First-principles data

PbSn<sub>4</sub>SeTe<sub>4</sub>(110) (I4mm), 6.4 Å thick film / GGA-PBE / surface energy: 0.06 J/m2
ZrVP(001) (Pnma), 11.7 Å thick film / PET-MAD-S 1.6 (machine-learned potential) / surface energy: 2.44 J/m2
LiInTe<sub>2</sub>(11-20) (P3m1), 4.5 Å thick film / GGA-PBEsol / surface energy: 0.23 J/m2
Pt<sub>3</sub>Au(001) (C2/c), 9.1 Å thick film / EAM (force field) / surface energy: 1.07 J/m2
Ag2ClBr (R-3m), (11-20) surface, 6.1 Å film / PET-OMat-S (machine-learned potential) / surface energy: 0.28 J/m2
VNbSe<sub>4</sub>(001) (P2<sub>1</sub>/c), 8.6 Å thick film / PET-OMat-S (machine-learned potential) / surface energy: 0.51 J/m2
Bi<sub>2</sub>O<sub>2</sub>Te(101) (I4/mmm), 11.5 Å thick film / PBE+D4 / surface energy: 0.74 J/m2
CdZn<sub>2</sub>O<sub>3</sub>(100) (C2), 15.3 Å thick film / MACE-MPA-0 (machine-learned potential) / surface energy: 0.80 J/m2
CaHfO<sub>2</sub>Te(100) (I4mm), 3.8 Å thick film / MACE-MPA-0+D3(BJ) (machine-learned potential) / surface energy: 0.89 J/m2
BiCuSeO(100) (P4/nmm), 5.9 Å thick film / MACE-MPA-0+D3(BJ) (machine-learned potential) / surface energy: 0.80 J/m2
MnS(001) (Fm-3m), 14.9 Å thick film / LDA (remark: not the ground state) / surface energy: 0.70 J/m2
ZnTe (F-43m), (110) surface, 6.4 Å film / PET-MAD-S 1.6 (machine-learned potential) / surface energy: 0.38 J/m2; vs experiment: surface energy = 0.56 J/m² ((110) face, fracture energy, fracture experiments)